formula  system  functional  remark  initial-state In 1s core-level binding energy shift relative to the In average in the defect-free film [eV]  initial-state In 1s core-level binding energy shift relative to the same atom in the defect-free structure [eV]
amorphous InGaZnO₄ (a-InGaZnO₄)  In atom (neighbours O at 2.04, 2.08, 2.11, 2.14 and 2.19 Å; nearest metal Ga at 2.93 Å; 3.88 Å from the defect) at an O vacancy (charge +2; the missing O was bonded to 1 In and 2 Ga; nearest metals In at 2.1 Å, Ga at 2.6 Å, Ga at 2.7 Å, Ga at 2.8 Å and Zn at 3.0 Å)  DFT-r2SCAN  not checked against measurements; a learned potential made the glass; includes a lasting rearrangement of the glass; without the cell's charged background, about 0.2 eV higher per unit of positive charge; with the core hole its sign may differ  -0.23  -0.48